Computed values

Compound  Space group  Case  Method  Remark  Result
IrPt  P4/nmm  neutral Pt vacancy, 32-atom cell, Pt-rich  PET-OMat-S (machine-learned potential)  -  formation enthalpy 1.2 eV
Ba3FeNb2O9  No. 164  hafnium dopant on a niobium site, 1 in every 6 substituted  r2SCAN+rVV10  -  density of states within about 0.4 eV of the Fermi energy 0.096 states/eV per atom; DOS spin polarization near E_F -99.98 %; net spin magnetization integrated over the cell 13 μ_B; max. atomic spin moment m_s 3.766 μ_B
ScRhPtZn (110) surface  No. 216  4.4-Å-thick slab  vdW-DF2  -  work function 4.3 eV
Mg3MnN3  P3  neutral Mg-on-Mn antisite, 42-atom cell, from the pure elements  PBEsol  -  formation enthalpy 1.1 eV
Ta3Mo3C4  P4mm  neutral Ta vacancy (site 2 of 3), 40-atom cell, from the pure elements  PBEsol  -  formation enthalpy 4.5 eV
Mg5La6Ag  Cmmm  (010) surface, 16.5 Å film  r2SCAN+SOC  -  density of states within about 0.2 eV of the Fermi energy 1.196 states/eV per atom
ordered In0.5Ga0.5P0.5As0.5  No. 17  -  PBEsol  -  modulus of rigidity (Hill average) 36.50 GPa; Hill-averaged Young's modulus 92.83 GPa; Hill-averaged Poisson ratio 0.272; Vickers hardness (empirical model) 5.511 GPa; polycrystalline longitudinal elastic wave velocity v_l 4.810 km/s; transverse elastic wave velocity in the polycrystal 2.693 km/s
Hg3STe2 (010) surface  No. 36  11.5-Å-thick slab  HISS  -  computed direct band gap 1.373 eV
Pd3Au3Ag  No. 176  neutral silver on the palladium site, supercell size: 28 atoms  r²SCAN  -  avg. 1NN radial relaxation around the defect (+ outward, − inward) 0.013 angstrom; largest displacement of a host atom 0.024 angstrom
Ir6NiGa5  -  (001) film, film thickness ~13 Å, {110}-oriented with respect to the parent cubic axes, Al in place of the outermost Ga  r²SCAN  -  total magnetic moment per atom 0.2 μB per atom
Pt7ZnSi2  No. 139  -  PBEsol  without LO-TO splitting  ω_max(Γ) 409 cm-1
TaNiP  Pnma  (010) surface, 5.3 Å film  TM  doubtful: it includes the strain energy of another functional's geometry  surface energy σ 2.7 J m⁻²
BeHg5Te6 (010) surface  No. 8  13.5-Å-thick slab  SCAN  -  computed direct band gap 0.578 eV
ordered Sc0.5Ga0.125Al0.375N  No. 8  neutral hydrogen interstitial defect, supercell size: 32 atoms  r2SCAN+SOC  -  computed widest DOS gap near the Fermi level E_F 2.581 eV; computed HOMO-LUMO gap 0.000 eV
ordered TiTa0.5Nb0.5C2  No. 47  neutral titanium vacancy, pure-element reservoirs, 32-atom supercell  r²SCAN  -  formation enthalpy 6.5 eV
Li3MgW2Pd18  No. 107  -  HISS  -  density of states within about 0.4 eV of the Fermi energy 0.418 states/eV per atom; mixing energy relative to Mg2WPd9 and Li2WPd9 in the P4/mmm structure 2.699 meV atom⁻¹
In3Al2PAs4  Imm2  (100) surface, 4.1 Å film  HSE06  -  conduction band minimum below the vacuum level 3.4 eV
Sc2AlN  No. 194  -  r²SCAN  -  enthalpy of formation -1.3 eV per atom
RuNiGeSi  P21  (001) surface, 9.3 Å film  r²SCAN  -  surface energy σ 1.8 J m⁻²
lisiguangite (CuPtBiS3)  -  (001) face, 6.2-Å-thick slab  r2SCAN+D3(BJ)-ATM+SOC  -  conduction band minimum below the vacuum level 4.3 eV
ordered PbS0.2Te0.8 (11-20) surface  No. 166  6.7-Å-thick slab  r²SCAN  -  surface energy σ 0.5 J m⁻²
fergusonite YNbO4  -  sodium dopant on a niobium site, 1 in every 4 substituted  optPBE-vdW  -  net spin magnetization integrated over the cell 4 μ_B; max. atomic spin moment m_s 0.623 μ_B
In6AlAs6Sb  Cm  Si substituting for As (site 2 of 6), 1 in 18  LDA  doubtful: it includes the strain energy of another functional's geometry  energy of substitution 1.3 eV
Cu2C2N2TeS  Pm  -  GW (G₀W₀@HSE06)  -  computed bandgap energy 3.2 eV